DFT results

formula & system & theory & remark & smallest bond length d(Cu–Cu) [angstrom] & d$_{max}$(Cu–Cu) [angstrom] & r(Cu_surf–Cl_ads) [angstrom] \\
\hline
bare Cu(100) & surface Cu atom (bonded to 8 Cu, and to Cl of the adsorbate; 0.1 Å above the adsorbate-free surface's top heavy atom; one of 6 alike) beside reacted Si2Cl6 (split into Cl5Si2 (on Cu) and Cl (on Cu)), coverage 0.99 per nm² & r2SCAN+rVV10 & other products may be lower & 2.52 & 2.57 & 2.55 \\